amorphous oxide with a metal composition of In:Ga:Zn = 3:2:1, In atom (bonded to 6 O; to 5 O without the defect; 3.76 Å from the defect) at interstitial H (charge -1; as a hydroxyl; nearest metals Ga at 2.4 Å, In at 2.8 Å, Zn at 2.9 Å, Zn at 3.0 Å and Ga at 3.6 Å); r2SCAN meta-GGA (remark: such values missed their lab check, which had only other elements; a learned potential made the glass; it may ionize in a larger cell; metals trap two of the electrons, and in HSE06 such forms are almost never as stable as charge +1; includes a lasting rearrangement of the glass); quadrupole coupling C_Q of ¹¹⁵In: -176 MHz; field-gradient asymmetry η: 0.53